PET-OMAD-S (machine-learned potential) run on TiZr2S6, 2D slab, uniaxially strained in-plane by +2.4%, normal to a shortest lattice vector, remaining dimensions unchanged finished: strain energy per atom = 4.563 meV/atom, uniaxial stress (tension positive) = 1.648 N/m
PBE+D3(BJ) run on VSe2 (P-3m1) (remark: doubtful) finished: net spin moment = 0.11 μB/atom